compound  case  method  remark  change in electron barrier height at the top interface relative to the stoichiometric interface [eV]
W/o-Hf0.5Zr0.5O2/W stack in short circuit ((001)-oriented Pca2_1 film, (110)-oriented metal)  8 cation planes thick, ordered alloy, bcc W strained to fit the film, abrupt single-domain model, polarization counted from cubic fluorite, with W in place of all the outermost cations and 1 O added for each outermost cation at its top interface, polarized toward the top interface  r2SCAN+rVV10  not checked against measurements  -0.50
Mo/o-Hf0.5Zr0.5O2/Mo stack in short circuit ((001)-oriented Pca2_1 film, (110)-oriented metal)  single-domain ordered alloy 8 cation planes thick, atomically sharp interfaces, body-centered cubic molybdenum strained to the film, top contact with aluminum replacing every outermost cation and 1/2 oxygen removed per replaced cation, polarization measured from cubic fluorite and directed toward that contact  RPBE on r2SCAN+rVV10 geometries  not checked against measurements  -0.39
a shorted capacitor of wurtzite Al0.67Sc0.33N (0001) between Pt(111) electrodes  8 cation planes thick, ordered alloy with zigzag chains of the rarer cation, fcc Pt strained to fit the film, abrupt single-domain model, with 1/3 H added for each outermost cation at its top interface, polarized toward the top interface  LDA on r2SCAN+rVV10 geometries  not checked against measurements  -0.07
orthorhombic (Pca2_1) Hf0.5Zr0.5O2(001) ferroelectric capacitor with Ti-terminated TiN(111) electrodes at zero bias  8 cation planes thick, ordered alloy, rock-salt TiN strained to fit the film, abrupt single-domain model, polarization counted from cubic fluorite, with 1/6 O removed for each outermost cation at its top interface, polarized away from the top interface  r2SCAN+rVV10  not checked against measurements; the film became distorted at an interface; the reference film became distorted at an interface  -0.03
a shorted capacitor of tetragonal (P4mm) PbTiO3 (001) between Pt(001) electrodes  17 cation planes thick, ending in TiO2, fcc Pt strained to fit the film, abrupt single-domain model, with Zr in place of all the outermost cations at its top interface, polarized toward the top interface  RPBE on r2SCAN+rVV10 geometries  not checked against measurements; a band edge is near the Fermi level in r2SCAN+rVV10, so carriers may spill into the film  1.39
Ru/o-Hf0.5Zr0.5O2/Ru stack in short circuit ((111)-oriented Pca2_1 film, (0001)-oriented metal)  6 cation planes thick, ordered alloy, hcp Ru strained to fit the film, abrupt single-domain model, polarization counted from cubic fluorite, with Si in place of all the outermost cations at its top interface, polarized away from the top interface  RPBE on r2SCAN+rVV10 geometries  not checked against measurements; the film became distorted at an interface  -0.13
a shorted capacitor of tetragonal (P4mm) PbTiO3 (001) between RuO2-ended SrRuO3(001) electrodes  17 cation planes thick, ending in PbO, cubic perovskite SrRuO3 strained to fit the film, abrupt single-domain model, with Ba in place of all the outermost cations at its top interface, polarized away from the top interface  r2SCAN+rVV10  not checked against measurements; sensitive to spin; a band edge is near the Fermi level in r2SCAN+rVV10, so carriers may spill into the film; a band edge is near the Fermi level in r2SCAN+rVV10, so carriers may spill into the film in the reference capacitor  0.26